monoclinic NaH3N2C2O3 (space group P2_1/m) | HISS | calculated largest energy gap near the Fermi level 3.725 eV | calculated E_gap (HOMO-LUMO) 3.725 eV